Simulation summary

| compound | symmetry | functional | result |
|---|---|---|---|
| tetragonal Fe2Pt3Zn | P4/mmm, no. 123 | r2SCAN | field gradient Vzz (Fe) 2.66 ×10²¹ V/m²; field gradient's asymmetry (Fe) 0.00; field gradient Vzz (Zn) -2.07 ×10²¹ V/m²; field gradient's asymmetry (Zn) 0.00; quadrupole coupling size (Zn) 6.12 MHz; highest NQR line (Zn) 1.84 MHz |
| FeNiSi | Pnma | r2SCAN | plasma frequency 1.84 eV; rms Fermi velocity 2.07 ×10⁵ m/s; resistivity times mean free path 32.9 ×10⁻¹⁶ Ω m²; lowest plasma frequency 1.55 eV; highest plasma frequency 1.98 eV; resistivity times mean free path along best axis 27.7 ×10⁻¹⁶ Ω m² |
| monoclinic Sr2PtZnN | P21/m, no. 11 | r2SCAN | energy of formation -0.71 eV per atom |
| trigonal AlCrUO6 | P-31c, no. 163 | r2SCAN+U shifted to the HSE06 gap | calculated onset above band gap 0.09 eV; onset of direct absorption at 10 per μm 3.15 eV; direct absorption at 589 nm 0.00 per μm; efficiency of an ideal solar cell 0.5 μm thick by direct absorption 7.2 % |
| cubic YNi4Rh | F-43m, no. 216 | r2SCAN with spin–orbit coupling | orbital moments (spins along a, Y) -0.003 μB; orbital moments (spins along a, Ni) 0.043 μB; orbital moments (spins along a, Rh) 0.077 μB |
| orthorhombic LaMgRh | Pnma, no. 62 | r2SCAN | interband ε2 (3 eV) 15; interband ε2 (5 eV) 5.9 |
| RaLa2PdO5 | P4/mbm | r2SCAN | electrons per atom (filled shells, O 2p) 4.9; band centre from the valence band top (filled shells, O 2p) -2.23 eV |
| rhombohedral MgPd4Ga3 | R3, no. 146 | r2SCAN | permittivity at 633 nm (ε1) -2.1; permittivity at 633 nm (ε2) 19 |
| PdZn3 | Pmmn | r2SCAN | states at the Fermi level 0.24 per eV per atom |
| orthorhombic CaThBr6 | Pmma, no. 51 | r2SCAN+rVV10 shifted to the HSE06 gap | onset of direct absorption at 1 per μm 3.80 eV; calculated onset above band gap 0.51 eV; onset of direct absorption at 10 per μm 4.11 eV; direct absorption at 589 nm 0.00 per μm; efficiency of an ideal solar cell 0.5 μm thick by direct absorption 0.4 % |
| monoclinic MgAg8In2 | C2/m, no. 12 | r2SCAN | resistivity times mean free path along worst axis 13.5 ×10⁻¹⁶ Ω m² |
| orthorhombic TiMo | Imma, no. 74 | r2SCAN | bulk modulus 172 GPa |